Calculated properties

At the RPBE ΔSCF on r2SCAN+rVV10 geometries level, a surface Ru atom (bonded to 9 Ru, and to Cl of the adsorbate; level with the adsorbate-free surface's top heavy atom) beside intact adsorbed SiMe3Cl on pristine Ru(0001) (adsorbed at a surface density of 0.99 × 10¹⁴ per cm²) (remark: its lab check passed, but had no case like this; at best metastable, as a reacted form is lower) shows a Ru 3d5/2 BE (vs. EF, one-point calibration to experiment) of 279.72 eV and an EB(Ru 3d5/2) − EB(substrate Ru 3d5/2) of -0.27 eV.